Computed values

Formula & Space group & Method & Mean distance d$_{avg}$ of the 4 nearest atoms from the Ga site [Å] \\
\hline
CsGaSe$_3$ & Cc & hybrid DFT (HSE06) & 2.413 \\
Ga$_4$Sb$_3$PS$_4$ & Cm & DFT (PBEsol) & 2.415 \\
Ga4PAsBiSb & Pm & DFT (r2SCAN) & 2.558 \\
ordered Ga$_{0.5}$Al$_{0.5}$P$_{0.5}$As$_{0.5}$ & Cm & DFT (r2SCAN) & 2.406 \\